cyclo[C(CH₂CH₃)(O)CHCHCHCH]_ad → CH₃CH₂C(O)CHCHCHCH_ad on the (111) surface of Rh
functional: r²SCAN+rVV10//rev-vdW-DF2
remark: the same calculation in rev-vdW-DF2 missed its lab check; the slab's lower magnetic state isn't used
barrier height from the adsorbed reactant to the transition state: 0.63 eV

organosilica glass (SiCOH) with equimolar CH3 and Si (model composition Si₂₂C₂₂O₃₃H₆₆), reaction Si-CH3 + H2 → Si-H + CH4 of one molecule with one Si-CH3 bond, mean over 3 typical bonds
functional: r²SCAN on r²SCAN+rVV10 geometries
remark: the same calculation in r2SCAN+rVV10 missed its lab check on reaction energies; the glass is a bond-switching model
reaction energy (relative to the gas-phase molecule and pristine glass, by-product in the gas phase, negative if exothermic): -0.19 eV

porous organosilicate glass (SiCOH) with two methyl groups to three Si (modelled as Si27C18O45H54), reaction Si-O + HBr → Si-Br + H-O of one molecule with one Si-O bond, at one 1.62 Å bond picked as typical, with the attacked Si bonded to 3 O and 1 C, and the leaving O to 2 Si at an angle of 141° to the bond
functional: r²SCAN+rVV10
remark: not checked against measurements; the glass is a bond-switching model
E(pre-reaction complex) − E(empty glass) − E(free molecule): -0.34 eV

a free-standing (101) film of 5 cation layers cut from tetragonal (P42/nmc) ZrO2, indexed on a 3.6 × 3.6 × 5.2 Å cell, 2×1 cell, bare
functional: one-shot HSE06 on r²SCAN+rVV10 orbitals and geometries
remark: not checked against measurements; the k-mesh can miss a band edge
electron affinity from the bulk CBM, averaged over both surfaces: 2.50 eV